Computed values

## MgSe2 [#166], +1.2% (0001) biaxial strain
PET-OMat-S (machine-learned potential) results
E_strain: 1.848 meV per atom
average in-plane stress (tensile positive): 0.945 GPa